When the reaction O-H* + TiCl4 → O-TiCl3* + HCl at a full inhibitor layer of butanethiol (bound by BuSH + OH* → C4H9S* + H2O; 2.7 per nm²), less one molecule per cell, on amorphous TiO₂ surface with an OH density of 4.1 nm⁻² (surface cell area 1.46 nm²) is calculated with r2SCAN+rVV10 (remark: not checked against measurements; a higher saddle may lie on the way; an unconfirmed saddle; one patch of a glass that a learned potential made), the transition-state energy (relative to the separated reactants) is -0.62 eV, the activation barrier (from the adsorbed state) is 0.91 eV and the shift of the transition-state energy by the inhibitor (inhibited less uninhibited surface, each at its best site) is 0.45 eV.
We ran HSE06 on r2SCAN geometries on an O atom (bonded to 2 Ga and 2 Zn; to 1 Ga and 2 Zn without the defect; 2.61 Å from the defect) at an O vacancy holding one H (charge +1; as H on metal; the missing O was bonded to 2 Ga and 2 Zn; nearest metals Zn at 1.7 Å, Ga at 1.7 Å, Ga at 2.3 Å, Zn at 2.6 Å and Zn at 3.6 Å) in amorphous InGaZnO4 (remark: such values missed their lab check; a learned potential made the glass) and found that its quadrupole coupling C_Q of ¹⁷O is 3.72 MHz.
When scandium impurity at the Σ5 (210)[001] symmetric tilt boundary in fcc rhodium (Rh-site substitution, solute areal density 6.19 nm⁻²) is calculated with r2SCAN + Landauer transport (remark: this method missed its lab check on pure metals' clean boundaries; may not be converged), the specific resistance added to the clean boundary's is 0.357 fΩ m², the specific resistance is 0.666 fΩ m², the mean electron reflection probability is 61.1 % and the Landauer conductance per area is 0.9170 ×10¹⁵ S/m².
We ran RPBE//r2SCAN+rVV10 on the reaction Sb (adatom) + Ge (top layer) → Sb (top layer) + Ge (adatom) (an adatom's exchange into the top layer) on clean Ge-terminated Si(001)-(2×1) (2.36 nm² supercell) (remark: not checked against measurements) and found that its reaction energy is -0.11 eV.
We ran HSE06 hybrid DFT on an interstitial boron atom in 4H-SiC (space group P6₃mc) (4H polytype, charge 0, spin 1/2, about Cs symmetry, nucleus: Si with 3 C at 1.86 to 1.87 Å and 1 B at 1.87 Å, 2.88 Å from the atom with the most spin) (remark: this charge is never the stable one; the isotropic part lacks core polarization) and found that its isotropic ²⁹Si hyperfine coupling a is -130 MHz and its axial ²⁹Si hyperfine coupling b (A∥ = a + 2b) is -13.3 MHz.
We ran r2SCAN on r2SCAN+rVV10 geometries on a surface Ru atom (bonded to 6 Al and 4 Ru, and to Cl of the adsorbate; 0.1 Å above the adsorbate-free surface's top heavy atom; one of 2 alike) beside reacted AlMe2Cl (split into C2H6Al (on Ru) and Cl (on Al and Ru)) on bare RuAl(110) (coverage 1.00 per nm²) (remark: other products may be lower) and found that its Bader charge of Ru (ground state) is -1.54 e and its Bader charge of Ru (with the core hole, counting its charge) is -1.40 e.
We ran CCSD(T)//ωB97X-D3(BJ) on the gas-phase dissociative electron attachment e⁻ + V(OiPr) → V⁻ + OiPr (remark: not checked against measurements) and found that its thermochemical threshold energy at 0 K is 3.62 eV.
We ran r2SCAN+rVV10//rev-vdW-DF2 on O₃/Ir(111) with 3.1 acac nm⁻² preadsorbed (1.61 nm² cell, acac: acetylacetonate) (remark: the same calculation in rev-vdW-DF2 missed its lab check on clean surfaces; the layer rearranges into a higher form than its reference, and a lower one may exist; an adsorbed state may be short-lived; it may split as it lands; the layer has a lower arrangement that the search missed; the search may have missed a lower arrangement of the layer) and found that its adsorption energy (negative if bound) is -3.18 eV.
When MoF adsorbed on Mo(110) already carrying 7.1 N adatoms per square nanometre (supercell area of 1.12 nm²) is calculated with optB88-vdW//rev-vdW-DF2 (remark: the same calculation in rev-vdW-DF2 missed its lab check on clean surfaces), the formation energy (against Mo(s), HF(g) and H2(g)) is -0.96 eV and the change in adsorption energy from the clean surface (positive if weaker) is -0.47 eV.
When gaseous Cu(hfac)2(CO) (hfac: hexafluoroacetylacetonato) is calculated with PBE0-D3(BJ), the Cu-O distance (centre to ligand) is 1.921 Å, the Cu-C distance (centre to ligand) is 2.708 Å, the intrinsic atomic orbital charge on the central Cu is 1.30 e and the Bader charge on the central Cu is 1.29 e.
When NiF₃ (space group R-3) is calculated with rev-vdW-DF2 (remark: not checked against measurements; open d shells are described poorly without a U), the harmonic free energy of formation at 200 °C (from solid Ni and F2 gas at 1 bar) is -1.348 eV/atom, the harmonic free energy of formation at 300 °C (from solid Ni and F2 gas at 1 bar) is -1.285 eV/atom and the harmonic free energy of formation at 400 °C (from solid Ni and F2 gas at 1 bar) is -1.224 eV/atom.
When an O atom (bonded to 1 In and 2 Ga; 2.89 Å from the defect) at an O vacancy holding one H (charge -1; as H on metal; the missing O was bonded to 3 Ga; nearest metals Ga at 1.8 Å, Ga at 1.9 Å, Ga at 2.2 Å, Ga at 3.3 Å and Ga at 3.9 Å) in a-In-Ga-O (cation ratio In:Ga = 1:5) is calculated with HSE06 on r2SCAN geometries (remark: such values missed their lab check; a learned potential made the glass; metals trap two of the electrons, and in HSE06 such forms are almost never as stable as charge +1), the quadrupole coupling C_Q of ¹⁷O is 5.18 MHz.
When a surface N atom (bonded to 2 H and 2 Si; donating 2 H bonds to N; 1.4 Å below the adsorbate-free surface's top heavy atom) beside the adsorbed product of the step N-H* + WF6 → N-WF5* + HF on β-Si3N4(0001) with 6.0 NH2 and 6.0 NH per nm² (coverage 0.67 per nm²) is calculated with r2SCAN on r2SCAN+rVV10 geometries (remark: the product may have lower forms), the Bader charge of N (ground state) is -1.83 e and the Bader charge of N (with the core hole, counting its charge) is -1.54 e.
When CH₃C(CH)(CH₃)NH₂ on Co(0001) is calculated with RPBE//rev-vdW-DF2 (remark: the same calculation in rev-vdW-DF2 missed its lab check), the formation energy (against CH4(g), NH3(g) and H2(g)) is 4.42 eV.
We ran scalar-relativistic r2SCAN on an isolated system of one neutral xenon atom and one neutral barium atom (most stable electronic state found, plus sign indicates excess positive charge on the Ba side) and found that its dipole moment (1.4 Å apart) is 0.04 D, its dipole moment (1.5 Å apart) is -0.65 D, its dipole moment (1.6 Å apart) is -0.07 D, its dipole moment (1.8 Å apart) is 0.56 D, its dipole moment (2 Å apart) is 0.80 D and its dipole moment (2.2 Å apart) is 0.46 D.
We ran rev-vdW-DF2 on a single O-for-Si substitution 1.9 Å under the mixed Co–Si termination of CoSi₂(110) (O shifts off the site during geometry optimization) (remark: this method missed its lab check on pure metals; metastable, as the impurity lies lower away from the site) and found that its substitution energy (O taken from gaseous H2O minus H2, Si returned to solid Si) is 2.24 eV and its segregation energy (from the like site 3.8 Å deep, negative if this site is favored) is -0.52 eV.